r²SCAN with HSE06 band edges predicts that Cl<sub>O</sub> in Pb<sub>5</sub>Ti<sub>5</sub>O<sub>14</sub> (P1) (site 1a at 0.42 0.78 0.89) (remark: further charges may be stable) has an emission width at 300 K (hole capture at charge 0) of 0.40 eV. r²SCAN with HSE06 band edges gives interstitial O in Bi14O16(SeO4)5 (C2) (in equilibrium with the phases into which the crystal would decompose) (remark: further charges may be stable) a formation energy with Fermi level in mid gap of 0.31 eV. HSE gives the C<sub>N</sub>–Va<sub>N</sub> complex in Si<sub>2</sub>N<sub>2</sub>O (Cmc2<sub>1</sub>) (remark: C_N–v_N(0) can rearrange into a lower defect; C_N–v_N can rearrange into a lower defect; v_N(0) can rearrange into a lower defect; v_N can rearrange into a lower defect) a binding energy (positive if they attract) (Fermi level at mid-gap) of 1.04 eV and a binding energy (positive if they attract) (between neutral defects) of 1.66 eV. r²SCAN predicts that a neutral O vacancy in SrZn(SeO3)2 (P21/c) (site 4e at 0.1 0.52 0.73, O-rich) has a unrelaxed formation energy of 3.39 eV and a change of net moment of 0.0 μB.